Calculated properties

compound & symmetry & theory & result \\
\hline
CsRbAgCl₄ & Cmcm, No. 63 & r²SCAN+rVV10 & per-atom electron population of the occupied Cs(5p) states 6.0; centroid of the occupied Cs 5p PDOS (E_F = 0) -6.80 eV; per-atom electron population of the occupied Rb(4p) states 6.0; centroid of the occupied Rb 4p PDOS (E_F = 0) -9.61 eV; per-atom electron population of the occupied Ag(4d) states 9.5; centroid of the occupied Ag 4d PDOS (E_F = 0) -3.47 eV \\
Ag2B4O7 & P-1 & DFT (r2SCAN) & per-atom electron population of the occupied Ag(4d) states 9.9; mean energy of the filled silver 4d states measured from the valence band edge -1.48 eV; per-atom electron population of the occupied B(2p) states 1.1; mean energy of the filled boron 2p states measured from the valence band edge -6.12 eV; per-atom electron population of the occupied O(2p) states 4.9; mean energy of the filled oxygen 2p states measured from the valence band edge -4.11 eV \\
BaRh₂Sb & R3̄m, No. 166 & r²SCAN+rVV10 & per-atom electron population of the occupied Sb(5p) states 3.6; centroid of the occupied Sb 5p PDOS (E_F = 0) -3.76 eV \\
BaRh₂In₂ & Fddd, No. 70 & DFT (r2SCAN) & per-atom electron population of the occupied In(5p) states 2.1; centroid of the occupied In 5p PDOS (E_F = 0) -2.47 eV \\
SrBiCoRuO6 & Pc & r²SCAN+U & per-atom electron population of the occupied Ru(4d) states 5.6; mean energy of the filled ruthenium 4d states measured from the valence band edge -4.22 eV; per-atom electron population of the occupied O(2p) states 5.0; mean energy of the filled oxygen 2p states measured from the valence band edge -3.24 eV \\
TlAgPbCl₄ & P2₁/m, No. 11 & r²SCAN+rVV10 & per-atom electron population of the occupied Tl(6s) states 1.9; mean energy of the filled thallium 6s states measured from the valence band edge -3.40 eV; per-atom electron population of the occupied Tl(6p) states 0.7; per-atom electron population of the occupied Ag(4d) states 9.9; mean energy of the filled silver 4d states measured from the valence band edge -1.92 eV; per-atom electron population of the occupied Pb(6s) states 2.0 \\
EuNiIn₄ & Cmcm, No. 63 & DFT (r2SCAN) & per-atom electron population of the occupied Eu(5d) states 1.9; centroid of the occupied Eu 5d PDOS (E_F = 0) -2.68 eV; per-atom electron population of the occupied Eu(4f) states 6.8; centroid of the occupied Eu 4f PDOS (E_F = 0) -0.45 eV; per-atom electron population of the occupied Ni(3d) states 8.9; centroid of the occupied Ni 3d PDOS (E_F = 0) -1.77 eV \\
Cu₂Pt(NH₃)₂(CN)₆ & P3̄m1, No. 164 & r²SCAN+rVV10 & per-atom electron population of the occupied N(2p) states 3.8; mean energy of the filled nitrogen 2p states measured from the valence band edge -5.59 eV; per-atom electron population of the occupied H(1s) states 0.4; mean energy of the filled hydrogen 1s states measured from the valence band edge -7.88 eV \\
MgPd₂Zn₁₀ & Fmmm, No. 69 & DFT (r2SCAN) & per-atom electron population of the occupied Pd(4d) states 9.6; centroid of the occupied Pd 4d PDOS (E_F = 0) -3.47 eV; per-atom electron population of the occupied Zn(3d) states 10; centroid of the occupied Zn 3d PDOS (E_F = 0) -7.71 eV \\
La₄FeZn & C2/c, No. 15 & DFT (r2SCAN) & per-atom electron population of the occupied La(5d) states 2.4; centroid of the occupied La 5d PDOS (E_F = 0) -1.25 eV; per-atom electron population of the occupied La(4f) states 0.1; centroid of the occupied La 4f PDOS (E_F = 0) -0.93 eV; per-atom electron population of the occupied Fe(3d) states 6.7; centroid of the occupied Fe 3d PDOS (E_F = 0) -2.20 eV \\
C₄H₃Cl₂NS & P2₁/c, No. 14 & r²SCAN+rVV10 & per-atom electron population of the occupied S(3p) states 3.8; mean energy of the filled sulfur 3p states measured from the valence band edge -3.39 eV; per-atom electron population of the occupied Cl(3p) states 5.1; mean energy of the filled chlorine 3p states measured from the valence band edge -2.90 eV \\
K₂Na₂ZnAs₂ & R3̄m, No. 166 & r²SCAN+rVV10 & per-atom electron population of the occupied As(4p) states 4.7; mean energy of the filled arsenic 4p states measured from the valence band edge -1.04 eV \\
Hf₈RhPd₃ & P4/mmm, No. 123 & DFT (r2SCAN) & per-atom electron population of the occupied Hf(5d) states 3.0; centroid of the occupied Hf 5d PDOS (E_F = 0) -1.88 eV; per-atom electron population of the occupied Rh(4d) states 8.3; centroid of the occupied Rh 4d PDOS (E_F = 0) -3.10 eV; per-atom electron population of the occupied Pd(4d) states 9.2; centroid of the occupied Pd 4d PDOS (E_F = 0) -3.92 eV \\
Na3SrEu2Sb3 & Amm2 & r²SCAN+rVV10 & per-atom electron population of the occupied Eu(5d) states 1.4; per-atom electron population of the occupied Eu(4f) states 7.0; centroid of the occupied Eu 4f PDOS (E_F = 0) -0.31 eV; per-atom electron population of the occupied Sb(5s) states 1.6; centroid of the occupied Sb 5s PDOS (E_F = 0) -9.14 eV; per-atom electron population of the occupied Sb(5p) states 4.4 \\
C₄H₁₂N₂O₁₃Sr₂ & P1̄, No. 2 & r²SCAN+rVV10 & per-atom electron population of the occupied C(2p) states 2.5; mean energy of the filled carbon 2p states measured from the valence band edge -4.30 eV; per-atom electron population of the occupied O(2p) states 4.7; mean energy of the filled oxygen 2p states measured from the valence band edge -3.12 eV; per-atom electron population of the occupied N(2p) states 1.8; mean energy of the filled nitrogen 2p states measured from the valence band edge -8.09 eV \\
Ca₂SiO₃Cl₂ & I4/m, No. 87 & DFT (r2SCAN) & per-atom electron population of the occupied Si(3p) states 0.9; mean energy of the filled silicon 3p states measured from the valence band edge -4.49 eV; per-atom electron population of the occupied O(2p) states 5.3; mean energy of the filled oxygen 2p states measured from the valence band edge -2.56 eV; per-atom electron population of the occupied Cl(3p) states 5.8; mean energy of the filled chlorine 3p states measured from the valence band edge -1.25 eV \\
Sc₂NbCo₅B₂ & P4/mbm, No. 127 & DFT (r2SCAN) & per-atom electron population of the occupied B(2p) states 2.7; centroid of the occupied B 2p PDOS (E_F = 0) -4.08 eV \\
Zr₃CSbN & P3̄m1, No. 164 & DFT (r2SCAN) & per-atom electron population of the occupied Sb(5p) states 3.5; centroid of the occupied Sb 5p PDOS (E_F = 0) -3.68 eV; per-atom electron population of the occupied N(2p) states 4.1; centroid of the occupied N 2p PDOS (E_F = 0) -5.23 eV \\
YPt5Si2 & Immm & DFT (r2SCAN) & per-atom electron population of the occupied Y(4d) states 2.0; centroid of the occupied Y 4d PDOS (E_F = 0) -3.31 eV; per-atom electron population of the occupied Pt(5d) states 9.0; centroid of the occupied Pt 5d PDOS (E_F = 0) -4.22 eV; per-atom electron population of the occupied Si(3p) states 2.8; centroid of the occupied Si 3p PDOS (E_F = 0) -5.31 eV \\
SrBi₂TiO₆ & R3, No. 146 & DFT (r2SCAN) & per-atom electron population of the occupied O(2p) states 5.0; mean energy of the filled oxygen 2p states measured from the valence band edge -2.46 eV \\
Mg2In2Bi & P-1 & r²SCAN+rVV10 & per-atom electron population of the occupied Bi(6p) states 3.7; centroid of the occupied Bi 6p PDOS (E_F = 0) -3.08 eV \\
Zr5TiRu4 & P4/mmm & DFT (r2SCAN) & per-atom electron population of the occupied Zr(4d) states 2.9; centroid of the occupied Zr 4d PDOS (E_F = 0) -2.48 eV; per-atom electron population of the occupied Ti(3d) states 2.9; centroid of the occupied Ti 3d PDOS (E_F = 0) -0.99 eV; per-atom electron population of the occupied Ru(4d) states 7.4; centroid of the occupied Ru 4d PDOS (E_F = 0) -2.67 eV \\
IrZn2 & P4/mmm & DFT (r2SCAN) & per-atom electron population of the occupied Ir(5d) states 8.6; centroid of the occupied Ir 5d PDOS (E_F = 0) -2.57 eV; per-atom electron population of the occupied Zn(3d) states 10; centroid of the occupied Zn 3d PDOS (E_F = 0) -7.02 eV \\
Sr₃Zn₃Al₂ & Cmcm, No. 63 & DFT (r2SCAN) & per-atom electron population of the occupied Zn(3d) states 10; centroid of the occupied Zn 3d PDOS (E_F = 0) -7.25 eV; per-atom electron population of the occupied Al(3p) states 3.4; centroid of the occupied Al 3p PDOS (E_F = 0) -1.77 eV \\
Au₅GeBi & P4/mmm, No. 123 & DFT (r2SCAN) & per-atom electron population of the occupied Bi(6s) states 1.9; centroid of the occupied Bi 6s PDOS (E_F = 0) -11.07 eV; per-atom electron population of the occupied Bi(6p) states 3.3; centroid of the occupied Bi 6p PDOS (E_F = 0) -3.46 eV \\
ScCoBN & P4/nmm, No. 129 & DFT (r2SCAN) & per-atom electron population of the occupied N(2p) states 4.2; centroid of the occupied N 2p PDOS (E_F = 0) -5.02 eV \\
Y₂Ti₂O₅Se₂ & I4/mmm, No. 139 & DFT (r2SCAN) & per-atom electron population of the occupied Se(4p) states 4.7; mean energy of the filled selenium 4p states measured from the valence band edge -1.74 eV \\
Sr6TiIr2O12 & C2/m & DFT (r2SCAN) & per-atom electron population of the occupied Ti(3d) states 2.1; centroid of the occupied Ti 3d PDOS (E_F = 0) -4.68 eV; per-atom electron population of the occupied Ir(5d) states 6.7; centroid of the occupied Ir 5d PDOS (E_F = 0) -3.94 eV; per-atom electron population of the occupied O(2p) states 5.1; centroid of the occupied O 2p PDOS (E_F = 0) -3.72 eV \\
KGaAs₂O₇ & P1̄, No. 2 & DFT (r2SCAN) & per-atom electron population of the occupied As(4s) states 0.6; mean energy of the filled arsenic 4s states measured from the valence band edge -8.52 eV; per-atom electron population of the occupied As(4p) states 1.2; mean energy of the filled arsenic 4p states measured from the valence band edge -4.55 eV; per-atom electron population of the occupied O(2p) states 5.0; mean energy of the filled oxygen 2p states measured from the valence band edge -2.17 eV \\
Sr₂Au₄Zn₃Ga & P4̄m2, No. 115 & DFT (r2SCAN) & per-atom electron population of the occupied Au(5d) states 9.8; centroid of the occupied Au 5d PDOS (E_F = 0) -4.88 eV; per-atom electron population of the occupied Zn(3d) states 10; centroid of the occupied Zn 3d PDOS (E_F = 0) -7.54 eV; per-atom electron population of the occupied Ga(4s) states 1.6; centroid of the occupied Ga 4s PDOS (E_F = 0) -6.24 eV \\
PaOsSn & P-62m & DFT (r2SCAN) & per-atom electron population of the occupied Pa(6d) states 3.1; centroid of the occupied Pa 6d PDOS (E_F = 0) -3.16 eV; per-atom electron population of the occupied Pa(5f) states 1.6; centroid of the occupied Pa 5f PDOS (E_F = 0) -1.64 eV; per-atom electron population of the occupied Os(5d) states 7.0; centroid of the occupied Os 5d PDOS (E_F = 0) -2.67 eV \\
Zr₂Ti₄Co₃C₃ & C2/c, No. 15 & DFT (r2SCAN) & per-atom electron population of the occupied C(2p) states 3.3; centroid of the occupied C 2p PDOS (E_F = 0) -3.41 eV \\